DFT results

We ran DFT (r2SCAN) on the (11-20) surface of trigonal Zn₂CaSrSi₂ in P-3m1, trigonal (6.3 Å thick) and found that its E_vac − E_F is 3.83 eV. We ran PET-OMat-S (machine-learned potential) on neutral N in an interstitial position (Nᵢ) in tetragonal Ir₂MnMo in P4/mmm, tetragonal (32-atom cell, μ_i = μ_i(pure element)) and found that its formation energy E_f is 0.44 eV. We ran r²SCAN+D3(BJ) on substitutional Zn on the In site (ZnIn) in D019 InTi₃ in P6₃/mmc, hexagonal (1-in-6 replacement) and found that its energy of substitution is 0.54 eV. When the neutral Fe vacancy (VFe) in orthorhombic Ni₅Pt₂Fe in Cmmm, orthorhombic (32-atom cell, μ_i = μ_i(pure element)) is calculated with DFT (PBEsol), the formation energy E_f is 1.90 eV. When the neutral N vacancy (VN) in a sheet of CuC₃NH₄I (cell size N_atoms = 40) is calculated with HISS (remark: doubtful), the electron affinity χ is 4.37 eV. When substitutional Sb on the Te site (SbTe) in tetragonal LiNaRb₂Te₂ in P-4m2, tetragonal (1-in-8 replacement) is calculated with DFT (PBEsol), the net spin magnetization integrated over the cell is 1 μB and the max. atomic spin moment m_s is 0.254 μB. We ran DFT-LDA on the (100) surface of AgAl3 in P4/nmm (12.9 Å film) (remark: doubtful: it includes the strain energy of another functional's geometry) and found that its specific surface energy is 1.10 J m-2. When the (110) surface of orthorhombic Ti₃GeC in Cmcm, orthorhombic (9.1 Å thick) is calculated with DFT (PBEsol), the E_vac − E_F is 3.45 eV. We ran r²SCAN+SOC on the neutral Au vacancy (VAu) in orthorhombic Zn₃AuBa₂ in Fmmm, orthorhombic (cell size N_atoms = 36) and found that its density of electronic states g(E) within roughly 0.4 eV on either side of the Fermi level is 0.710 states/eV per atom. When tetragonal CoCaF₄ in I4₁/a, tetragonal is calculated with DFT-LDA (remark: doubtful), the effective mass of electrons is 7.77 m_0. When substitutional Zr on the Bi site (ZrBi) in tetragonal BiY₂O₂ in I4/mmm, tetragonal (1-in-5 replacement) is calculated with vdW-DF, the density of electronic states g(E) within roughly 0.4 eV on either side of the Fermi level is 0.250 states/eV per atom. We ran TPSS on neutral Ga on the Al site (GaAl) (site 3 of 3) in tetragonal Al₅GaP₆ in P-4m2, tetragonal (48-atom cell, μ_i = μ_i(pure element)) (remark: doubtful: it includes the strain energy of another functional's geometry) and found that its formation energy E_f is 0.47 eV.